rev-vdW-DF2//r2SCAN+rVV10 gives fluorinated rutile SnO2(110), with 4.7 terminal F and 4.7 bridging F per nm², after adsorbing 6.2 HF per nm² (1.29 nm² cell) (remark: a rebuilt layer, which a real surface needn't reach; sensitive to the slab's thickness) a shift of the vacuum level from the unmodified surface, relative to the potential deep in the slab of -1.29 eV. r2SCAN+rVV10 gives Si(100)-(2×1), with one OH and one H on each dimer, and every OH on the same side of the row, after replacing 3.4 OH per nm² by F (1.18 nm² cell) (remark: this method missed its lab check on level shifts) a shift of the vacuum level from the unmodified surface, relative to the potential deep in the slab of 1.05 eV. RPBE//r2SCAN+rVV10 predicts that initially bare anatase TiO2(101), after replacing 7.8 O per nm² by S (1.16 nm² surface cell) has a shift of the vacuum level from the unmodified surface, relative to the potential deep in the slab of 0.85 eV. HSE06//r2SCAN+rVV10 predicts that restructured a-InGaZnO4 with OH groups after adsorption of 0.9 HCl molecules per nm² (1.16 nm² surface cell) (remark: a rebuilt layer, which a real surface needn't reach; one patch of a glass that a learned potential made) has a shift of the vacuum level from the unmodified surface, relative to the potential deep in the slab of 0.48 eV. RPBE//r2SCAN+rVV10 gives restructured a-SiO2 with F after substituting 2 F for each of 4.1 O atoms per nm² (1.45 nm² surface cell) (remark: a rebuilt layer, which a real surface needn't reach; one patch of a glass that a learned potential made) a shift of the vacuum level from the unmodified surface, relative to the potential deep in the slab of 0.10 eV. RPBE//r2SCAN+rVV10 gives β-Si3N4(0001) (6.0 NH2/nm², 6.0 NH/nm²) after Br substitution of 6.0 NH2/nm² (1.50 nm² surface cell) a shift of the vacuum level from the unmodified surface, relative to the potential deep in the slab of 2.15 eV. r2SCAN+rVV10 gives hydroxylated m-HfO2(-111) (2.3 terminal and 2.3 bridging OH nm⁻²) after exchange of 4.6 OH nm⁻² for Cl (1.31 nm² surface cell) a shift of the vacuum level from the unmodified surface, relative to the potential deep in the slab of 1.06 eV. RPBE//r2SCAN+rVV10 gives initially bare monoclinic ZrO2(-111), after replacing 1.5 O per nm² by S (1.33 nm² cell) a shift of the vacuum level from the unmodified surface, relative to the potential deep in the slab of 0.50 eV. rev-vdW-DF2//r2SCAN+rVV10 gives (10-10)-oriented wurtzite ZnO with 0.7 HBr/nm² adsorbed on a previously adsorbate-free surface (1.34 nm² surface cell) a shift of the vacuum level from the unmodified surface, relative to the potential deep in the slab of 0.07 eV. r2SCAN+rVV10 predicts that initially bare GaN(10-10), after adsorbing 4.1 HCl per nm² (0.99 nm² cell) has a shift of the vacuum level from the unmodified surface, relative to the potential deep in the slab of 1.33 eV. RPBE//r2SCAN+rVV10 predicts that the clean (10-10) surface of AlN following HCl adsorption to a coverage of 6.5 molecules/nm² (0.93 nm² surface cell) has a shift of the vacuum level from the unmodified surface, relative to the potential deep in the slab of 2.19 eV. RPBE//r2SCAN+rVV10 gives initially clean α-Al2O3(0001) after 1:2 replacement of oxygen by fluorine (0.7 O nm⁻² replaced) (1.37 nm² surface cell) a shift of the vacuum level from the unmodified surface, relative to the potential deep in the slab of 0.55 eV.